Computed values

[r2SCAN meta-GGA] Ta5B6 in Cmmm, no. 65: calculated density = 13.76 g/cm³, energy relative to the most stable decomposition products = -1 meV/atom, E_coh = 7.84 eV atom⁻¹, DOS at the Fermi level = 0.23 per eV per atom
[r2SCAN meta-GGA] TiV5C6 in C2/m, no. 12: calculated density = 5.71 g/cm³, energy relative to the most stable decomposition products = 60 meV/atom, E_coh = 6.75 eV atom⁻¹, DOS at the Fermi level = 0.51 per eV per atom
[DFT (PBEsol)] Y2AgAl3 in Cm, no. 8: calculated density = 4.88 g/cm³, energy relative to the most stable decomposition products = 20 meV/atom, DOS at the Fermi level = 0.73 per eV per atom
[r2SCAN+rVV10] Tl3BO3 in P6_3/m, no. 176: calculated density = 8.26 g/cm³, energy relative to the most stable decomposition products = -38 meV/atom, E_coh = 4.59 eV atom⁻¹
[r2SCAN+rVV10] CdIn4P4Se in I-4, no. 82: calculated density = 4.92 g/cm³, energy relative to the most stable decomposition products = 45 meV/atom, E_coh = 3.26 eV atom⁻¹
[r2SCAN+rVV10] CuZn2AlS4 in I-4, no. 82: calculated density = 3.87 g/cm³, energy relative to the most stable decomposition products = 3 meV/atom, E_coh = 3.91 eV atom⁻¹
[r2SCAN meta-GGA] Na4TeO5 in P-1, no. 2: calculated density = 4.10 g/cm³, energy relative to the most stable decomposition products = -80 meV/atom, E_coh = 3.78 eV atom⁻¹
[r2SCAN+rVV10] Mg4CdS5 in R3m, no. 160: calculated density = 2.67 g/cm³, energy relative to the most stable decomposition products = 50 meV/atom, E_coh = 3.86 eV atom⁻¹
[r2SCAN meta-GGA] AlTa4Te8 in F-43m, no. 216: calculated density = 8.36 g/cm³, energy relative to the most stable decomposition products = 23 meV/atom, E_coh = 4.55 eV atom⁻¹, DOS at the Fermi level = 0.59 per eV per atom
[r2SCAN meta-GGA] CaMnO2 in R-3m, no. 166: calculated density = 4.33 g/cm³, energy relative to the most stable decomposition products = 50 meV/atom, E_coh = 5.26 eV atom⁻¹
[r2SCAN meta-GGA] Ca2GeO4 in P2_1/c, no. 14: calculated density = 3.94 g/cm³, energy relative to the most stable decomposition products = 42 meV/atom, E_coh = 5.53 eV atom⁻¹ [experimental value: Ca2GeO4 (α): density = 3.62 g/cm³]
[r2SCAN meta-GGA] Zr2Co2Zn in Immm: calculated density = 7.67 g/cm³, energy relative to the most stable decomposition products = 40 meV/atom, E_coh = 4.74 eV atom⁻¹, DOS at the Fermi level = 0.58 per eV per atom
[rev-vdW-DF2] TiOF in P4/mmm, no. 123: calculated density = 4.27 g/cm³, energy relative to the most stable decomposition products = -13 meV/atom, DOS at the Fermi level = 0.43 per eV per atom [experimental value: TiOF (rutile, P42/mnm): density = 4.22 g/cm³ (X-ray density, X-ray cell)]
[r2SCAN meta-GGA] Ca2YO3 in Immm, no. 71: calculated density = 4.39 g/cm³, energy relative to the most stable decomposition products = 97 meV/atom, E_coh = 5.93 eV atom⁻¹, DOS at the Fermi level = 0.23 per eV per atom
[r2SCAN+rVV10] chalcopyrite MgSiAs2 in I-42d: calculated density = 3.62 g/cm³, energy relative to the most stable decomposition products = -21 meV/atom, E_coh = 3.60 eV atom⁻¹
[r2SCAN+rVV10] Hg2SnS4 in I-42m, no. 121: calculated density = 5.94 g/cm³, energy relative to the most stable decomposition products = 62 meV/atom, E_coh = 2.76 eV atom⁻¹
[r2SCAN+D4] anti-CdI2-type Ti2O: calculated density = 5.13 g/cm³, energy relative to the most stable decomposition products = 9 meV/atom, DOS at the Fermi level = 0.31 per eV per atom [experimental value: density = 5 g/cm³ (hexagonal, X-ray density)]
[r2SCAN+rVV10] MgBe2N2 in P-3m1, no. 164: calculated density = 3.10 g/cm³, energy relative to the most stable decomposition products = -99 meV/atom, E_coh = 5.10 eV atom⁻¹
[r2SCAN meta-GGA] InTe2 in Cmcm, no. 63: calculated density = 6.48 g/cm³, energy relative to the most stable decomposition products = 95 meV/atom, E_coh = 2.60 eV atom⁻¹, DOS at the Fermi level = 0.19 per eV per atom
[r2SCAN+rVV10] Sc6CoSb2 in P-62m, no. 189: calculated density = 4.87 g/cm³, energy relative to the most stable decomposition products = 12 meV/atom, E_coh = 4.65 eV atom⁻¹, DOS at the Fermi level = 0.59 per eV per atom
[r2SCAN meta-GGA] MgS2O7 in P-1, no. 2: calculated density = 2.46 g/cm³, energy relative to the most stable decomposition products = -72 meV/atom, E_coh = 4.54 eV atom⁻¹
[r2SCAN meta-GGA] ZrSnO4 in P2/c, no. 13: calculated density = 6.21 g/cm³, energy relative to the most stable decomposition products = 40 meV/atom, E_coh = 6.15 eV atom⁻¹
[r2SCAN meta-GGA] Hf8ON2 in C2/m: calculated density = 13.28 g/cm³, energy relative to the most stable decomposition products = 31 meV/atom, E_coh = 7.02 eV atom⁻¹, DOS at the Fermi level = 0.43 per eV per atom
[r2SCAN meta-GGA] NaPr3Ge4O13 in P-1, no. 2: calculated density = 5.55 g/cm³, energy relative to the most stable decomposition products = -5 meV/atom